Calculated properties

compound	symmetry	method	remark	B/G	longitudinal sound velocity v$_L$ [km/s]	transverse elastic wave velocity v$_t$ [km/s]	Debye sound velocity v$_D$ [km/s]	T$_{Debye}$ [K]	minimal lattice thermal conductivity (k$_{min}$) [W/m·K]
V2CoPt3	Cmmm	r2SCAN	metallic, and in good metals electrons carry most of the heat	1.85	5.01	2.80	3.12	386	1.0
Ti$_7$WN$_8$	Fm$\bar{3}$m	r2SCAN	metallic, and in good metals electrons carry most of the heat	1.63	9.05	5.26	5.84	819	2.4
W2Mn3Fe	P63/mmc	r2SCAN	metallic, and in good metals electrons carry most of the heat	1.37	5.29	3.22	3.55	450	1.2
AgGa$_5$Al$_6$	C2/m	r2SCAN	metallic, and in good metals electrons carry most of the heat	4.71	4.38	1.78	2.02	236	0.68
Nb$_5$Rh$_4$Pd	P4/mmm	r2SCAN	metallic, and in good metals electrons carry most of the heat	2.85	5.69	2.78	3.12	371	1.0
Ba$_2$Sr$_3$Ga$_2$	C2/m	r2SCAN	metallic, and in good metals electrons carry most of the heat	1.94	2.63	1.45	1.62	137	0.25
Ca$_3$Sn	P6$_3$/mmc	r2SCAN	metallic, and in good metals electrons carry most of the heat	1.42	4.44	2.68	2.96	280	0.55
FeSi$_4$P$_4$	P1	r2SCAN	-	1.19	8.65	5.44	5.99	709	1.7
Ti3Zn5	Cmmm	r2SCAN	metallic, and in good metals electrons carry most of the heat	2.16	5.21	2.79	3.12	375	0.98
Sr$_4$Ag$_3$Ge	Pmm2	r2SCAN	metallic, and in good metals electrons carry most of the heat	2.01	3.27	1.79	1.99	188	0.38
Ca3MgPt3	Cmcm	r2SCAN	metallic, and in good metals electrons carry most of the heat	2.39	3.80	1.97	2.20	233	0.54
C$_{14}$H$_{14}$CuN$_4$O$_8$	P$\bar{1}$	r²SCAN+rVV10	-	2.50	4.22	2.16	2.41	349	1.1